Simulation summary

With DFT-HSE06, we obtain for H-adatom-decorated Pt_Mo in isolated 1L 2H-MoS2 (remark: such sites, shapes and spins missed their lab check) a nearest-neighbor distance of the Pt atom (to S) in the 0 charge state of 2.31 Å, a q_Bader(Pt), charge state 0 of 0.21 e, a nearest-neighbor distance of the H atom (to S) in the 0 charge state of 1.35 Å, a height of hydrogen above the surface atomic plane of the 2D layer (charge state 0) of 1.14 Å, a q_Bader(H), charge state 0 of 0.00 e and a total spin moment, charge state -1 of 0.0 μB.